DFT results

According to r2SCAN, Ca3Ni6GaB2 [R-3m, no. 166] has a formation energy of -0.39 eV per atom.